crystal  symmetry  functional  remark  formation energy [eV/atom]
F2Fe2OSe2Sr2  I4/mmm, no. 139  HSE  doubtful: it includes the strain energy of another functional's geometry  -2.36
MgSc2Sn2  P4/mbm, no. 127  GGA-PBEsol  -  -0.56
AsB2Ge2PSi2  P-4, no. 81  GGA-PBEsol  -  -0.03
HfP2Pd2  P-3m1, no. 164  optB88-vdW  doubtful: it includes the strain energy of another functional's geometry  -0.72
Ba2Bi2Ge  C2/m, no. 12  r²SCAN  -  -0.81
Co3FeNi2  C2/m, no. 12  HSE  doubtful: it includes the strain energy of another functional's geometry  -0.09
Br2Cl4MoRb2  I4/mmm, no. 139  r²SCAN  -  -1.64
CGaNb2  R-3m, no. 166  PET-OMat-S (machine-learned potential)  -  -0.47